hexagonal LiGa2SbSe2 (space group P63mc, #186) | r2SCAN+rVV10 | modulus of rigidity (G): 25 GPa | elastic modulus: 63 GPa
MgGeSb2 (space group I-42d) | r2SCAN+rVV10 | modulus of rigidity (G): 20 GPa | elastic modulus: 53 GPa
tetragonal CrPt2 intermetallic (space group I4/mmm, #139) | r²SCAN | modulus of rigidity (G): 109 GPa | elastic modulus: 280 GPa
monoclinic cesium tantalum oxide CsTaO3 (space group P21/c, #14) | r2SCAN+rVV10 | modulus of rigidity (G): 19 GPa | elastic modulus: 50 GPa
Ni6RuZn (space group I41/amd) | r²SCAN | modulus of rigidity (G): 96 GPa | elastic modulus: 250 GPa
triclinic iron aluminum oxide FeAl31O48 (space group P1, #1) | r²SCAN | modulus of rigidity (G): 160 GPa | elastic modulus: 397 GPa
monoclinic NaGa(PO4)F (space group C2/c, #15) | r²SCAN | modulus of rigidity (G): 58 GPa | elastic modulus: 148 GPa
rhombohedral molybdenum platinum zinc nitride Mo6PtZn3N2 (space group R32, #155) | r²SCAN | modulus of rigidity (G): 116 GPa | elastic modulus: 302 GPa
KZr2O2N (space group R3m) | r²SCAN | modulus of rigidity (G): 82 GPa | elastic modulus: 207 GPa
rhombohedral gallium hafnium selenide GaHfSe3 (space group R-3, #148) | r2SCAN+D4 | modulus of rigidity (G): 19 GPa | elastic modulus: 48 GPa
Y12Ta2WTcO28 (space group P2) | r²SCAN | modulus of rigidity (G): 86 GPa | elastic modulus: 216 GPa
triclinic Tl8Al4Si2Te3Se11 (space group P1, #1) | r2SCAN+rVV10 | modulus of rigidity (G): 12 GPa | elastic modulus: 32 GPa